DFT results

## carbon-depositing step CCC* → C2* + C* on mixed nickel/silicon-terminated NiSi(111)
harmonic transition-state theory on r2SCAN+rVV10//rev-vdW-DF2 results
remark: the same calculation in rev-vdW-DF2 missed its lab check on barriers; a much lower path may exist
decadic logarithm of the forward rate coefficient in s⁻¹ at 200 °C: -9.8
decadic logarithm of the forward rate coefficient in s⁻¹ at 300 °C: -5.7
decadic logarithm of the forward rate coefficient in s⁻¹ at 400 °C: -2.8

## an isolated pair of neutral C and Ga atoms, lowest electronic state found, classical scattering by the repulsive part of the potential, by centre-of-mass energy
scalar-relativistic MP2 results
remark: not checked against measurements
σMT(E = 100 eV): 2.10 Å²
σMT(E = 300 eV): 1.15 Å²
σMT(E = 1000 eV): 0.547 Å²
σMT(E = 3000 eV): 0.226 Å²

## bulk Ga2O3 in C2/m, etch reaction 1/2 Ga2O3(s) + 3 HCl(g) + TMEDA(g) → GaCl3(TMEDA)(g) + 1.5 H2O(g) (TMEDA = tetramethylethylenediamine)
ωB97M-V//r2SCAN+rVV10 results
remark: only r2SCAN+rVV10 has a lab check's verdict
overall energy of reaction per atom etched: -1.66 eV

## single Ru adatom on the Mo(110) surface alloy with 25 at.% W in the outermost layer
transition-state theory on PBEsol with r2SCAN+rVV10's prefactor results
remark: not checked against measurements; the added element's arrangement is assumed
site-to-site jump frequency per path along the easiest direction at 25 °C: 0.0020 s⁻¹
site-to-site jump frequency per path along the easiest direction at 100 °C: 2.1 s⁻¹
site-to-site jump frequency per path along the easiest direction at 250 °C: 5800 s⁻¹
site-to-site jump frequency per path along the easiest direction at 400 °C: 470000 s⁻¹

## anatase titanium(IV) oxide, substitutional Fe impurity at the Ti site, charge 0, spin 2, about D2d symmetry, nucleus: O with 1 Fe at 1.83 Å and 2 Ti at 2.01 Å, 1.83 Å from the atom with the most spin, mean of 2 alike
r2SCAN on HSE06 geometries results
remark: in a test radical the isotropic part was over 25% off the all-electron value
¹⁷O A_iso: -5.46 MHz
b(¹⁷O) in A∥ = a + 2b: 4.57 MHz

## Si(100)-2×1:H, with a single H on every dimer atom, reaction Si-H* + MoCl5 → Si-Cl* + MoHCl4, A = 1.18 nm², P = 10 Pa
transition-state theory on rev-vdW-DF2//r2SCAN+rVV10 results
remark: this method missed its lab check on sticking probabilities
log10(net TOF / s⁻¹) at 150 °C, without competing reactions: -0.5
log10(net TOF / s⁻¹) at 250 °C, without competing reactions: -0.5
log10(net TOF / s⁻¹) at 350 °C, without competing reactions: -0.5
log10(net TOF / s⁻¹) at 450 °C, without competing reactions: -0.5

## monoclinic (P21/c) ZrO2 with La on 3.12% of the cation sites, Y on 3.12% of the cation sites and compensating vacancies on 1.56% of the O sites, stress-free, one quasi-random Zr30LaYO63 cell
HSE06 on r2SCAN+rVV10 geometries results
remark: not checked against measurements
highest occupied electronic level measured from that of the polar Pca2_1 structure, with energies lined up at the anions: 0.00 eV
E_CBM − E_CBM(polar Pca21 phase), aligned at the anions: 0.07 eV

## the aqueous reaction H2O2 + Si(GeH3)(SiH3)2(SiH2OH) → H2O + Si(GeH3)(SiH3)2(OSiH2OH), undissociated molecules at 1 mol/L in pure water, no explicit solvent
PBE0-D3(BJ)/SMD//B3LYP-D4 results
remark: checked against only a few measurements
G(products) − G(reactants) at 25 °C: -471.5 kJ mol⁻¹

## amorphous indium gallium zinc oxide with an atomic ratio of In:Ga:Zn = 4:2:3, O atom (bonded to 2 In, 1 Ga and 1 Zn; 2.66 Å from the defect) at an O vacancy holding one H (charge -1; as H on metal; the missing O was bonded to 1 In, 1 Ga and 2 Zn; nearest metals In at 1.4 Å, In at 2.1 Å, In at 2.1 Å, Zn at 3.0 Å and Ga at 3.4 Å)
LAK on r2SCAN geometries results
remark: such values missed their lab check; a learned potential made the glass; metals trap two of the electrons, and in HSE06 such forms are almost never as stable as charge +1
electric quadrupole coupling constant C_Q of the O-17 nucleus: 1.99 MHz

## SiMe4 adsorbed on dried amorphous SiO2, with strained, exposed Si and 1.4 free OH per nm², adsorbed as the whole molecule, 0.69 per square nanometre
ωB97M-V//r2SCAN+rVV10 results
remark: the same calculation in r2SCAN+rVV10 missed its lab check; one small patch, and a learned potential made the glass; the surface is metastable, as it has a lower form
E_slab+ads − E_slab − E_ads,free: -0.54 eV

## gaseous GaH(OH2), name: aquahydridogallium
ωB97M-V//ωB97X-D3(BJ) results
gallium 4p content of the orbital vacated by vertical electron removal: 38 %
hydrogen 1s content of the orbital vacated by vertical electron removal: 30 %
gallium 4s content of the orbital vacated by vertical electron removal: 28 %
root-mean-square orbital radius r_rms of the electron removed by vertical ionization: 1.8 Å

## gaseous ZnH(NEtMe), name: (ethylmethylamido)hydridozinc
CCSD(T)//ωB97X-D3(BJ) results
remark: not checked against measurements; the ion is at best metastable
electron affinity (adiabatic): -0.31 eV
vertical electron detachment energy of the anion: 0.55 eV